Calculations on Na6TaNbSe8 (F-43m) with HSE06 hybrid DFT yield a net magnetization of 0.00 Bohr magnetons per atom. With r2SCAN+D3, we obtain for NaF (Pm-3m) a net magnetization of 0.00 Bohr magnetons per atom. With r2SCAN+U, we obtain for USc2LaO6 (Pmc2_1, #26) a net magnetization of 0.00 Bohr magnetons per atom. With r2SCAN meta-GGA, we obtain for SnRb2Te3 (C2/m, #12) a net magnetization of 0.00 Bohr magnetons per atom. With r2SCAN meta-GGA, we obtain for RhEuAsH (P4/nmm, #129) a net magnetization of 0.00 Bohr magnetons per atom. Calculations on PdHf6Sb (Pm-3, #200) with r2SCAN meta-GGA yield a net magnetization of 0.00 Bohr magnetons per atom. Calculations on ScSeBr (Pmmn, #59) with HSEsol yield a net magnetization of 0.00 Bohr magnetons per atom. Calculations on GdC3 (Immm, #71) with r2SCAN meta-GGA (remark: the magnetic order is undecided) yield a net magnetization of 0.00 Bohr magnetons per atom. Calculations on alpha-potassium hydrogen fluoride (I4/mcm, #140) with r2SCAN meta-GGA yield a net magnetization of 0.00 Bohr magnetons per atom. With r2SCAN meta-GGA, we obtain for Cs4SeS3 (Pmm2) a net magnetization of 0.00 Bohr magnetons per atom. Calculations on LuCoB2 (Pnma) with DFT (PBE) yield a net magnetization of 0.00 Bohr magnetons per atom. With r2SCAN meta-GGA, we obtain for TlNaF2 (Pbcm, #57) a net magnetization of 0.00 Bohr magnetons per atom.